Calculated properties

## TiN (100), bare, reaction [C6H6N]* + Mo(MeCp)(CO)2(NO) → [C6H6N]Mo(MeCp)(CO)(NO)* + CO (Mo(MeCp)(CO)2(NO) = dicarbonyl(methylcyclopentadienyl)(nitrosyl)molybdenum) at a full inhibitor layer of aniline (bound by aniline → C6H6N* + ½ H2; 4.5 per nm²), less one molecule per cell,, in-plane cell area 1.78 nm², pressure of the gas 10 Pa
transition-state theory on rev-vdW-DF2//r²SCAN+rVV10 results
remark: not checked against measurements; from a constrained structure, not a true saddle; its electronic state is in doubt; with estimated vibrations
log10 of the rate constant of the reaction from the adsorbed state in s⁻¹ (250 °C): -6.4

## a-HfO2 (6.7 OH/nm²), reaction O-H* + ZrCl4 → O-ZrCl3* + HCl at a full inhibitor layer of (dimethylamino)trimethylsilane (bound by SiMe3(NMe2) + H* → SiC3H9* + C2H7N; 2.5 per nm²), less one molecule per cell,, 1.19 nm² supercell
rev-vdW-DF2//r²SCAN+rVV10 results
remark: not checked against measurements; one patch of a glass that a learned potential made
transition-state energy (relative to the separated reactants): -1.07 eV
activation barrier (from the adsorbed state): 0.73 eV
shift of the transition-state energy by the inhibitor (inhibited less uninhibited surface, each at its best site): 0.24 eV
reaction energy (from the separated reactants to the adsorbed products): -1.39 eV
reaction energy (from the separated reactants to the separated products): -1.13 eV

## Ge(100)-(2×1):H with one H per dimer atom, SiCl4 adsorbed, in-plane cell area 1.28 nm², pressure of the gas 10 Pa
transition-state theory on rev-vdW-DF2//r²SCAN+rVV10 results
remark: not checked against measurements
log10 of the equilibrium fractional coverage by the intact molecule, ignoring reactions (250 °C): -9.7

## disordered RuO2 layer on Ru(0001), with 3.8 OH per nm² (a model of ruthenium's native oxide), reaction C2H3O2* → CH3* + CO2 at a full inhibitor layer of acetic acid (bound by AcOH + OH* → C2H3O2* + H2O; 3.8 per nm²), 1.57 nm² supercell
r²SCAN+rVV10 results
remark: a structure isn't fully relaxed; its electronic state is in doubt; one patch of a glass that a learned potential made
Bader charge of the reacting O atom at the transition state: -1.15 e